amorphous ternary oxide containing indium and gallium in a mole ratio of 1 to 2, O atom (bonded to 2 In and 1 Ga; to 1 In and 2 Ga without the defect; 2.37 Å from the defect) at an O vacancy (charge +2; the missing O was bonded to 2 In and 1 Ga; nearest metals Ga at 2.1 Å, In at 2.2 Å, In at 2.4 Å, Ga at 2.9 Å and Ga at 3.4 Å) / DFT-r2SCAN (remark: not checked against measurements; a learned potential made the glass; without the cell's charged background, about 0.2 eV higher per unit of positive charge; with the core hole its sign may differ) / initial-state contribution to the O 1s binding energy shift from the average over O atoms in the defect-free film: -0.34 eV / change in the atom's initial-state O 1s binding energy on introducing the defect: -0.16 eV
amorphous ternary oxide containing indium and gallium in a mole ratio of 3 to 1, O atom (bonded to 2 In and 1 Ga; to 3 In and 1 Ga without the defect; 3.21 Å from the defect) at an O vacancy (charge +2; the missing O was bonded to 4 In; nearest metals In at 2.2 Å, In at 2.4 Å, In at 2.7 Å, In at 2.7 Å and In at 3.3 Å) / DFT-r2SCAN (remark: not checked against measurements; a learned potential made the glass; includes a lasting rearrangement of the glass; without the cell's charged background, about 0.2 eV higher per unit of positive charge; with the core hole its sign may differ) / initial-state contribution to the O 1s binding energy shift from the average over O atoms in the defect-free film: -0.29 eV / change in the atom's initial-state O 1s binding energy on introducing the defect: -0.06 eV
amorphous ternary oxide containing gallium and zinc in a mole ratio of 1 to 2, O atom (bonded to 2 Ga and 1 Zn; 2.98 Å from the defect) at an O vacancy with one H 4.0 Å away (charge -1; as H on metal; the missing O was bonded to 1 Ga and 2 Zn; the metals nearest to the vacant site are Zn at 1.4 Å, Zn at 1.7 Å, Ga at 2.1 Å, Ga at 3.1 Å and Zn at 3.2 Å) / DFT-r2SCAN (remark: not checked against measurements; a learned potential made the glass; metals trap two of the electrons, and in HSE06 such forms are almost never as stable as charge +1; without the cell's charged background, about 0.2 eV higher per unit of positive charge; with the core hole its sign may differ) / initial-state contribution to the O 1s binding energy shift from the average over O atoms in the defect-free film: 0.07 eV / change in the atom's initial-state O 1s binding energy on introducing the defect: 0.11 eV
In-Ga-Zn oxide (amorphous, 3:2:1 metal atomic ratio), O atom (bonded to 1 In and 2 Ga; 3.49 Å from the defect) at interstitial H (charge -1; as H on metal; nearest metals Zn at 1.8 Å, In at 1.8 Å, In at 2.7 Å, Zn at 3.3 Å and Zn at 3.3 Å) / DFT-r2SCAN (remark: not checked against measurements; a learned potential made the glass; usually not the lowest form at this charge; without the cell's charged background, about 0.2 eV higher per unit of positive charge; with the core hole its sign may differ) / initial-state contribution to the O 1s binding energy shift from the average over O atoms in the defect-free film: 0.20 eV / change in the atom's initial-state O 1s binding energy on introducing the defect: 0.02 eV
In-Ga-Zn oxide (amorphous, 10:1:1 metal atomic ratio), O atom (bonded to 2 In, 1 Ga and 1 Zn; 3.61 Å from the defect) at interstitial H (charge -1; as H on metal; nearest metals Ga at 1.6 Å, In at 2.9 Å, In at 3.1 Å, Zn at 3.2 Å and In at 3.3 Å) / DFT-r2SCAN (remark: not checked against measurements; a learned potential made the glass; the structure isn't a minimum in HSE06; usually not the lowest form at this charge; without the cell's charged background, about 0.2 eV higher per unit of positive charge; with the core hole its sign may differ) / initial-state contribution to the O 1s binding energy shift from the average over O atoms in the defect-free film: 0.08 eV / change in the atom's initial-state O 1s binding energy on introducing the defect: -0.51 eV
In-Ga-Zn oxide (amorphous, 3:1:2 metal atomic ratio), O atom (bonded to 2 In and 2 Zn; 3.30 Å from the defect) at an O vacancy (charge 0; the missing O was bonded to 1 In and 2 Zn; nearest metals Zn at 1.7 Å, Zn at 1.8 Å, In at 1.8 Å, In at 3.2 Å and Ga at 3.5 Å) / DFT-r2SCAN (remark: not checked against measurements; a learned potential made the glass; with the core hole its sign may differ) / initial-state contribution to the O 1s binding energy shift from the average over O atoms in the defect-free film: -0.03 eV / change in the atom's initial-state O 1s binding energy on introducing the defect: 0.01 eV
amorphous In2O3, O atom (neighbours In at 2.14 Å (which has 6 O), In at 2.16 Å (6 O), In at 2.16 Å (6 O), In at 2.20 Å (6 O)), defect-free, quenched sample 5 / DFT-r2SCAN (remark: not checked against measurements; a learned potential made the glass) / initial-state contribution to the O 1s binding energy shift from the average over O atoms in the defect-free film: 0.34 eV
amorphous In-Ga-Zn oxide (In:Ga:Zn = 3:1:1), O atom (bonded to 3 In; 3.08 Å from the defect) at an O vacancy (charge 0; the missing O was bonded to 1 In and 2 Ga; nearest metals In at 1.4 Å, Ga at 1.8 Å, Ga at 2.3 Å, In at 3.5 Å and In at 3.5 Å) / DFT-r2SCAN (remark: not checked against measurements; a learned potential made the glass; it may ionize in a larger cell; with the core hole its sign may differ) / initial-state contribution to the O 1s binding energy shift from the average over O atoms in the defect-free film: -0.58 eV / change in the atom's initial-state O 1s binding energy on introducing the defect: 0.09 eV
HfO2 on In3GaZn2O8 (both amorphous), model's only O atom bonded to two Hf and two In in the amorphous HfO2 in a stack / PBEsol on HSE06 geometries (remark: atoms' shifts narrowly missed their lab check; one small model of the interface) / O 1s initial-state CLS with respect to the average line position in the a-HfO2 interior: 0.59 eV
amorphous ternary oxide containing gallium and zinc in a mole ratio of 5 to 1, O atom (bonded to 2 Ga and 1 Zn; 3.94 Å from the defect) at an O vacancy (charge 0; the missing O was bonded to 3 Ga and 1 Zn; nearest metals Ga at 1.4 Å, Ga at 1.8 Å, Zn at 2.6 Å, Ga at 2.8 Å and Ga at 3.5 Å) / DFT-r2SCAN (remark: not checked against measurements; a learned potential made the glass; includes a lasting rearrangement of the glass; with the core hole its sign may differ) / initial-state contribution to the O 1s binding energy shift from the average over O atoms in the defect-free film: 0.18 eV / change in the atom's initial-state O 1s binding energy on introducing the defect: 0.28 eV
amorphous ternary oxide containing indium and zinc in a mole ratio of 5 to 1, O atom (bonded to 4 In; 3.87 Å from the defect) at an O vacancy holding one H (charge +1; as H on metal; the missing O was bonded to 2 In and 2 Zn; nearest metals Zn at 1.9 Å, In at 2.2 Å, In at 2.3 Å, Zn at 2.7 Å and In at 3.8 Å) / DFT-r2SCAN (remark: not checked against measurements; a learned potential made the glass; without the cell's charged background, about 0.2 eV higher per unit of positive charge; with the core hole its sign may differ) / initial-state contribution to the O 1s binding energy shift from the average over O atoms in the defect-free film: 0.15 eV / change in the atom's initial-state O 1s binding energy on introducing the defect: 0.08 eV
In-Ga-Zn oxide (amorphous, 1:3:2 metal atomic ratio), O atom (neighbours Ga at 1.86 Å (which has 4 O), Ga at 2.04 Å (5 O), Zn at 2.14 Å (5 O), In at 2.41 Å (6 O); 2.33 Å from the defect) at an O vacancy (charge +2; the missing O was bonded to 2 Ga and 1 Zn; nearest metals Ga at 2.0 Å, Zn at 2.2 Å, Ga at 2.2 Å, Ga at 2.9 Å and Ga at 2.9 Å) / DFT-r2SCAN (remark: not checked against measurements; a learned potential made the glass; without the cell's charged background, about 0.2 eV higher per unit of positive charge; with the core hole its sign may differ) / initial-state contribution to the O 1s binding energy shift from the average over O atoms in the defect-free film: 0.77 eV / change in the atom's initial-state O 1s binding energy on introducing the defect: 0.69 eV
amorphous Ga-Zn oxide (Ga:Zn = 2:1), O atom (of a hydroxyl; neighbours Ga at 2.00 Å (which has 3 O), Zn at 2.07 Å (5 O), Zn at 2.23 Å (4 O); H at 0.986 Å; 0.99 Å from the defect) at interstitial H (charge -1; as a hydroxyl; nearest metals Zn at 2.4 Å, Ga at 2.4 Å, Ga at 2.4 Å, Zn at 2.5 Å and Ga at 2.6 Å) / DFT-r2SCAN (remark: not checked against measurements; a learned potential made the glass; metals trap two of the electrons; includes a lasting rearrangement of the glass; without the cell's charged background, about 0.2 eV higher per unit of positive charge; with the core hole its sign may differ) / initial-state contribution to the O 1s binding energy shift from the average over O atoms in the defect-free film: 0.37 eV / change in the atom's initial-state O 1s binding energy on introducing the defect: 1.75 eV
amorphous Ga-Zn oxide (Ga:Zn = 1:5), O atom (bonded to 4 Zn; 3.52 Å from the defect) at an O vacancy holding one H (charge -1; as H on metal; the missing O was bonded to 4 Zn; nearest metals Zn at 1.6 Å, Zn at 1.8 Å, Zn at 1.8 Å, Zn at 2.5 Å and Zn at 3.4 Å) / DFT-r2SCAN (remark: not checked against measurements; a learned potential made the glass; metals trap two of the electrons, and in HSE06 such forms are almost never as stable as charge +1; without the cell's charged background, about 0.2 eV higher per unit of positive charge; with the core hole its sign may differ) / initial-state contribution to the O 1s binding energy shift from the average over O atoms in the defect-free film: 0.14 eV / change in the atom's initial-state O 1s binding energy on introducing the defect: 0.00 eV
reduced-density amorphous InGaZnO4 (ρ = 5.24 g cm⁻³), O atom (bonded to 1 In, 1 Ga and 1 Zn; 3.37 Å from the defect) at interstitial H (charge -1; as a hydroxyl; nearest metals Zn at 2.5 Å, Zn at 2.6 Å, In at 2.8 Å, Ga at 2.9 Å and Zn at 3.1 Å) / DFT-r2SCAN (remark: not checked against measurements; a learned potential made the glass; the structure isn't a minimum in HSE06; metals trap two of the electrons, and in HSE06 such forms are almost never as stable as charge +1; without the cell's charged background, about 0.2 eV higher per unit of positive charge; with the core hole its sign may differ) / initial-state contribution to the O 1s binding energy shift from the average over O atoms in the defect-free film: -0.30 eV / change in the atom's initial-state O 1s binding energy on introducing the defect: -0.31 eV
In-Ga-Zn oxide (amorphous, 2:1:1 metal atomic ratio), O atom (bonded to 3 In and 1 Ga; 3.01 Å from the defect) at interstitial H (charge +1; as a hydroxyl; nearest metals In at 2.5 Å, In at 2.5 Å, Ga at 2.5 Å, Ga at 2.5 Å and In at 2.9 Å) / DFT-r2SCAN (remark: not checked against measurements; a learned potential made the glass; without the cell's charged background, about 0.2 eV higher per unit of positive charge; with the core hole its sign may differ) / initial-state contribution to the O 1s binding energy shift from the average over O atoms in the defect-free film: 0.42 eV / change in the atom's initial-state O 1s binding energy on introducing the defect: 0.27 eV
amorphous ternary oxide containing indium and zinc in a mole ratio of 1 to 3, O atom (bonded to 2 In and 1 Zn; 2.92 Å from the defect) at an O vacancy holding one H (charge -1; as H on metal; the missing O was bonded to 3 In and 1 Zn; nearest metals Zn at 1.8 Å, In at 1.9 Å, Zn at 2.0 Å, In at 2.8 Å and In at 3.7 Å) / DFT-r2SCAN (remark: not checked against measurements; a learned potential made the glass; it may ionize in a larger cell; metals trap two of the electrons, and in HSE06 such forms are almost never as stable as charge +1; includes a lasting rearrangement of the glass; without the cell's charged background, about 0.2 eV higher per unit of positive charge; with the core hole its sign may differ) / initial-state contribution to the O 1s binding energy shift from the average over O atoms in the defect-free film: -0.27 eV / change in the atom's initial-state O 1s binding energy on introducing the defect: 0.01 eV
In-Ga-Zn oxide (amorphous, 5:1:3 metal atomic ratio), O atom (bonded to 2 In and 2 Zn; 3.77 Å from the defect) at an O vacancy (charge +2; the missing O was bonded to 1 In and 3 Zn; nearest metals Zn at 2.2 Å, In at 2.2 Å, Zn at 2.3 Å, Zn at 2.3 Å and In at 2.8 Å) / DFT-r2SCAN (remark: not checked against measurements; a learned potential made the glass; without the cell's charged background, about 0.2 eV higher per unit of positive charge; with the core hole its sign may differ) / initial-state contribution to the O 1s binding energy shift from the average over O atoms in the defect-free film: 0.03 eV / change in the atom's initial-state O 1s binding energy on introducing the defect: 0.10 eV
In-Ga-Zn oxide (amorphous, 2:1:3 metal atomic ratio), O atom (bonded to 1 In, 1 Ga and 1 Zn; 2.91 Å from the defect) at an O vacancy holding one H (charge +1; as H on metal; the missing O was bonded to 2 In and 1 Ga; nearest metals In at 2.1 Å, In at 2.3 Å, Ga at 2.7 Å, Zn at 3.0 Å and Ga at 3.2 Å) / DFT-r2SCAN (remark: not checked against measurements; a learned potential made the glass; includes a lasting rearrangement of the glass; without the cell's charged background, about 0.2 eV higher per unit of positive charge; with the core hole its sign may differ) / initial-state contribution to the O 1s binding energy shift from the average over O atoms in the defect-free film: 0.24 eV / change in the atom's initial-state O 1s binding energy on introducing the defect: 0.01 eV
amorphous ternary oxide containing indium and zinc in a mole ratio of 2 to 1, O atom (bonded to 3 In and 1 Zn; 3.43 Å from the defect) at an O vacancy holding two H (charge +2; as one H on metal and a hydroxyl; the missing O was bonded to 3 In and 1 Zn; nearest metals In at 2.1 Å, In at 2.1 Å, In at 2.6 Å, Zn at 2.9 Å and In at 3.2 Å) / DFT-r2SCAN (remark: not checked against measurements; a learned potential made the glass; without the cell's charged background, about 0.2 eV higher per unit of positive charge; with the core hole its sign may differ) / initial-state contribution to the O 1s binding energy shift from the average over O atoms in the defect-free film: 0.38 eV / change in the atom's initial-state O 1s binding energy on introducing the defect: 0.14 eV
In-Ga-Zn oxide (amorphous, 5:1:6 metal atomic ratio), O atom (bonded to 1 In, 1 Ga and 2 Zn; 2.82 Å from the defect) at an O vacancy with one H 2.0 Å away (charge -1; as H on metal; the missing O was bonded to 1 In, 1 Ga and 1 Zn; the metals nearest to the vacant site are Zn at 1.6 Å, Ga at 1.7 Å, In at 2.3 Å, Zn at 3.4 Å and In at 3.4 Å) / DFT-r2SCAN (remark: not checked against measurements; a learned potential made the glass; it may ionize in a larger cell; metals trap two of the electrons, and in HSE06 such forms are almost never as stable as charge +1; without the cell's charged background, about 0.2 eV higher per unit of positive charge; with the core hole its sign may differ) / initial-state contribution to the O 1s binding energy shift from the average over O atoms in the defect-free film: 0.10 eV / change in the atom's initial-state O 1s binding energy on introducing the defect: -0.13 eV
amorphous In-Zn oxide (In:Zn = 1:2), O atom (bonded to 4 Zn; 3.09 Å from the defect) at an O vacancy (charge 0; the missing O was bonded to 1 In and 3 Zn; nearest metals Zn at 1.6 Å, In at 1.6 Å, Zn at 2.2 Å, Zn at 2.8 Å and In at 3.3 Å) / DFT-r2SCAN (remark: not checked against measurements; a learned potential made the glass; it may ionize in a larger cell; with the core hole its sign may differ) / initial-state contribution to the O 1s binding energy shift from the average over O atoms in the defect-free film: -0.01 eV / change in the atom's initial-state O 1s binding energy on introducing the defect: -0.20 eV
amorphous In-Ga-Zn oxide (In:Ga:Zn = 2:3:1), O atom (bonded to 2 In and 1 Ga; 3.58 Å from the defect) at an O vacancy (charge +2; the missing O was bonded to 1 In and 2 Ga; nearest metals Ga at 2.3 Å, Ga at 2.4 Å, In at 2.6 Å, Zn at 2.8 Å and Ga at 3.1 Å) / DFT-r2SCAN (remark: not checked against measurements; a learned potential made the glass; includes a lasting rearrangement of the glass; without the cell's charged background, about 0.2 eV higher per unit of positive charge; with the core hole its sign may differ) / initial-state contribution to the O 1s binding energy shift from the average over O atoms in the defect-free film: -0.54 eV / change in the atom's initial-state O 1s binding energy on introducing the defect: 0.03 eV
In-Ga-Zn oxide (amorphous, 4:1:1 metal atomic ratio), O atom (bonded to 2 In and 1 Ga; 3.52 Å from the defect) at interstitial H (charge -1; as H on metal; nearest metals In at 1.8 Å, Zn at 2.0 Å, In at 2.6 Å, Ga at 3.0 Å and Ga at 3.2 Å) / DFT-r2SCAN (remark: not checked against measurements; a learned potential made the glass; usually not the lowest form at this charge; without the cell's charged background, about 0.2 eV higher per unit of positive charge; with the core hole its sign may differ) / initial-state contribution to the O 1s binding energy shift from the average over O atoms in the defect-free film: 0.17 eV / change in the atom's initial-state O 1s binding energy on introducing the defect: -0.04 eV